Within r2SCAN, RuCa$_{2}$H$_{6}$ (#225) is found to have a calculated energy band gap of 2.8 eV.
Within PBEsol, a neutral titanium self-interstitial ($\mathrm{Ti_{i}}$) in Ti$_{2}$Mg$_{2}$CaO$_{7}$ (#44) (relative to the pure elements, supercell of 24 atoms) is found to have a formation energy of 1.0 eV.
Neutral platinum on the zinc site ($\mathrm{Pt_{Zn}}$) in ZnPt$_{6}$W (#123) (relative to the pure elements, supercell of 32 atoms) was studied in AM05 (remark: doubtful: it includes the strain energy of another functional's geometry), where its formation energy equals 1.5 eV.
Within HSE06, the (100) surface of Tl2MnSnTe4 (I-42m) (8.4 Å film) (remark: not the ground state) is found to have a calculated energy band gap of 1.4 eV.
S substituting for As in SrAuAs (P63/mmc) (1 in 8) was studied in PBEsol, where its substitution energy equals 0.1 eV.
Within PBEsol, a (010) slab of InNiMg (#62) (6.4 Å thick film) is found to have a surface formation energy of 1.1 J/m^2.
Ti5Nb (Amm2) was studied in PBEsol, where its Debye temperature from elastic constants equals 335.1 K.
Within r2SCAN+rVV10, an indium-for-magnesium substitution ($\mathrm{In_{Mg}}$) in AgMg$_{2}$Ca$_{3}$ (#123) (1 out of 8) is found to have a near-Fermi-level density of states (DOS, window half-width ≈ 0.4 eV) of 0.688 states/eV per atom.
Within r2SCAN, a selenium-for-phosphorus substitution ($\mathrm{Se_{P}}$) in Mo$_{5}$B$_{2}$P (#69) (1 out of 4) is found to have a substitution energy of 2.3 eV.
Zn$_{6}$Cu$_{5}$ (#71) was studied in r2SCAN, where its cell volume per atom equals 13 A^3/atom.
The (10-10) surface of La3AgAl3Ge2 (P-62m) (18.9 Å film) was studied in HSE03, where its E$_{vac}$ − E$_{F}$ equals 2.4 eV.
The (100) surface of ScZr2Co (Pnma) (12.3 Å film) was studied in PBEsol, where its near-Fermi-level density of states (DOS, window half-width ≈ 0.2 eV) equals 1.279 states/eV per atom.
RhPt3 (R-3m) was studied in HSE06 (remark: doubtful: it includes the strain energy of another functional's geometry), where its E$_{form}$ equals 0.0 eV/atom.
A selenium-for-sulfur substitution ($\mathrm{Se_{S}}$) in CrKS$_{2}$O$_{8}$ (#147) (1 out of 6) was studied in r2SCAN+rVV10, where its total magnetic moment per cell equals 9 μB and its largest atomic spin magnetic moment equals 2.553 μB.
A neutral C interstitial in TaW4MoN6 (P-6m2) (48-atom cell) was studied in HSE06, where its near-Fermi-level density of states (DOS, window half-width ≈ 0.4 eV) equals 0.305 states/eV per atom.
A (311) slab of L12 InPt$_{3}$ (#221) (3.6 Å thick film) was studied in PBEsol, where its E$_{vac}$ − E$_{F}$ equals 4.8 eV.
Within r2SCAN, a vanadium-for-tin substitution in SnSrO$_{3}$ (#74) (1 out of 6) is found to have a substitution energy of -2.2 eV.
Within SCAN, a (010) slab of BaS$_{2}$ (#15) (9.4 Å thick film) is found to have an EA of 2.4 eV.
A vanadium-for-titanium substitution in tetragonal TiZn$_{2}$O$_{4}$ (1 out of 4) was studied in DSH, where its calculated highest occupied to lowest unoccupied eigenvalue gap equals 4.906 eV, its total magnetic moment per cell equals 1 μB and its largest atomic spin magnetic moment equals 1.006 μB.
Within r2SCAN-L, V3MnIr4 (Cmmm) (remark: doubtful) is found to have a near-Fermi-level density of states (DOS, window half-width ≈ 0.4 eV) of 0.782 states/eV per atom, a spin polarisation in the vicinity of the Fermi level of -12.51 % and a largest atomic spin magnetic moment of 2.366 μB.
Within DD-RSH-CAM, a phosphorus-for-oxygen substitution ($\mathrm{P_{O}}$) (4-fold site) in orthorhombic ZrCaO$_{3}$ (#62) (1 out of 24) (remark: doubtful) is found to have a calculated largest energy gap near the Fermi level of 2.635 eV.
Al$_{3}$AgTi$_{2}$ (#156) was studied in vdW-DF, where its near-Fermi-level density of states (DOS, window half-width ≈ 0.4 eV) equals 0.720 states/eV per atom.
GaInSc$_{2}$O$_{6}$ (#148) was studied in PBEsol (remark: doubtful), where its hole effective mass (harmonic mean over directions) equals 2.582 m_e.
Within mBEEF, a magnesium-for-scandium substitution ($\mathrm{Mg_{Sc}}$) (12-fold site) in Pd$_{4}$Sc$_{5}$Si$_{6}$ (#12) (1 out of 10) (remark: doubtful: it includes the strain energy of another functional's geometry) is found to have a substitution energy of 1.7 eV.
Within r2SCAN+rVV10, Y$_{6}$S$_{3}$Te$_{2}$Se$_{4}$ (#1) (remark: doubtful: it includes the strain energy of another functional's geometry) is found to have a ΔH$_{mix}$ relative to Y$_{2}$SSe$_{2}$ (R3m) and Y$_{2}$STe$_{2}$ (R3m) of 13.50 meV/atom.
Within TM, a (100) slab of IrB$_{2}$ (#59) (6.3 Å thick film) is found to have a near-Fermi-level density of states (DOS, window half-width ≈ 0.2 eV) of 0.236 states/eV per atom.
Within optB88-vdW, a copper-for-nickel substitution ($\mathrm{Cu_{Ni}}$) in Ni$_{4}$TiMg (#216) (1 out of 16) (remark: doubtful: it includes the strain energy of another functional's geometry) is found to have a substitution energy of 0.5 eV.
Within vdW-DF-cx, CuBSe$_{2}$ (#33) is found to have a calculated largest energy gap near the Fermi level of 1.929 eV and a calculated highest occupied to lowest unoccupied eigenvalue gap of 1.929 eV.
A (100) slab of FeCa$_{4}$O$_{5}$ (#87) (3.7 Å thick film) was studied in r2SCAN (remark: doubtful: the reference from which the result counts may be unsound), where its surface formation energy equals 0.9 J/m^2.
A (100) slab of Pd$_{8}$SbP$_{2}$ (#12) (3.5 Å thick film) was studied in HSEsol, where its calculated energy band gap equals 0.0 eV.
Within HSE06, a (110) slab of CoB (#141) (4.1 Å thick film) is found to have an E$_{vac}$ − E$_{F}$ of 5.2 eV.
Within optB88-vdW, an indium-for-germanium substitution ($\mathrm{In_{Ge}}$) in kesterite-type ZnCu$_{2}$GeTe$_{4}$ (1 out of 5) (remark: doubtful) is found to have a substitution energy of -0.6 eV.